{"formula": "Sc2Cu2Sn", "sg": "P4/mbm", "xc": "r2SCAN", "N(E) within ~0.2 eV of EF [states/eV per atom]": 0.414}
{"formula": "Nb3Au2", "sg": "I4/mmm", "case": "(110) surface, 9.5 Å film", "xc": "PBEsol", "N(E) within ~0.2 eV of EF [states/eV per atom]": 0.763}
{"formula": "HfPdAu2 (001)", "sg": "Pmmn", "case": "10.0 Å film", "xc": "LDA", "N(E) within ~0.2 eV of EF [states/eV per atom]": 0.548}
{"formula": "MgSc4Ag5 (101)", "sg": "P4/mmm", "case": "9.8 Å film", "xc": "r2SCAN", "N(E) within ~0.2 eV of EF [states/eV per atom]": 0.823}
{"formula": "body-centered tetragonal Ga (110)", "case": "10.0 Å film", "xc": "HSE06", "remark": "doubtful", "N(E) within ~0.2 eV of EF [states/eV per atom]": 0.438}
{"formula": "TaPt (001)", "sg": "Pmma", "case": "5.0 Å film", "xc": "rev-vdW-DF2", "N(E) within ~0.2 eV of EF [states/eV per atom]": 0.962}
{"formula": "Zr4CuAs (101)", "sg": "P4/mcc", "case": "8.3 Å film", "xc": "r²SCAN+SOC", "N(E) within ~0.2 eV of EF [states/eV per atom]": 0.977}
{"formula": "D019 MoIr3", "xc": "N12", "N(E) within ~0.2 eV of EF [states/eV per atom]": 0.632}
{"formula": "MgTaPt2", "case": "(110) film, about 12 Å thick", "xc": "HSE06", "N(E) within ~0.2 eV of EF [states/eV per atom]": 0.467}
{"formula": "TiNb2Mo (110)", "sg": "Fm-3m", "case": "6.8 Å film", "xc": "LDA", "N(E) within ~0.2 eV of EF [states/eV per atom]": 1.494}
{"formula": "WPd2 (100)", "sg": "Immm", "case": "5.5 Å film", "xc": "r2SCAN", "N(E) within ~0.2 eV of EF [states/eV per atom]": 0.482}
{"formula": "CoAgAl2", "sg": "Fm-3m", "xc": "TASK", "N(E) within ~0.2 eV of EF [states/eV per atom]": 0.539, "mean Fermi speed [10⁵ m/s]": 5.530}
{"formula": "WIrRh", "case": "(010) film, about 9 Å thick (on the ordered crystal's own axes), with Ru for the outermost Ir", "xc": "HSE06", "N(E) within ~0.2 eV of EF [states/eV per atom]": 0.830}
{"formula": "Nb2W4Mo3", "sg": "P-3m1", "xc": "SG4", "N(E) within ~0.2 eV of EF [states/eV per atom]": 0.482}
{"formula": "MgLaCuZn", "sg": "F-43m", "case": "(110) surface, 12.2 Å film", "xc": "HISS", "N(E) within ~0.2 eV of EF [states/eV per atom]": 0.441}
{"formula": "MgRuRhSi", "sg": "F-43m", "case": "(110) surface, 12.6 Å film", "xc": "LDA", "remark": "doubtful", "N(E) within ~0.2 eV of EF [states/eV per atom]": 0.593}
{"formula": "MgZr3Pt2PdAl2", "sg": "Amm2", "xc": "PBEsol", "N(E) within ~0.2 eV of EF [states/eV per atom]": 0.554, "Hill-averaged shear modulus GH [GPa]": 42.52, "Hill Young's modulus EH [GPa]": 116.2, "VRH Poisson's ratio": 0.366, "longitudinal sound velocity vl (polycrystalline) [km/s]": 4.783, "isotropic aggregate VS [km/s]": 2.198}
{"formula": "Pt2AgB", "sg": "R3m", "xc": "PBEsol", "N(E) within ~0.2 eV of EF [states/eV per atom]": 0.251, "mean Fermi speed [10⁵ m/s]": 6.951, "C11 [GPa]": 152.6, "C12 [GPa]": 155.6, "C13 [GPa]": 177.1, "C33 [GPa]": 245.4}
{"formula": "SrRh2Sn2", "sg": "P4/nmm", "xc": "r²SCAN+SOC", "N(E) within ~0.2 eV of EF [states/eV per atom]": 0.517}
{"formula": "MgScS2", "sg": "R-3m", "case": "(11-20) surface, 10.8 Å film", "xc": "PBEsol", "N(E) within ~0.2 eV of EF [states/eV per atom]": 0.624}
{"formula": "CaPd4Sn2 (101)", "sg": "I4/mcm", "case": "5.8 Å film", "xc": "r2SCAN", "N(E) within ~0.2 eV of EF [states/eV per atom]": 0.391}
{"formula": "SrCuNiP2 (100)", "sg": "I-4m2", "case": "12.0 Å film", "xc": "HSEsol", "N(E) within ~0.2 eV of EF [states/eV per atom]": 0.278}
{"formula": "Y2CoAl4Ge2", "case": "(001) surface slab, about 10 Å thick (on the ordered crystal's own axes), with Sc for the outermost Y", "xc": "BEEF-vdW", "N(E) within ~0.2 eV of EF [states/eV per atom]": 0.568}
{"formula": "Ti4GaC2Se (11-20)", "sg": "P-6m2", "case": "7.8 Å film", "xc": "r²SCAN+D3(BJ)-ATM", "N(E) within ~0.2 eV of EF [states/eV per atom]": 0.625}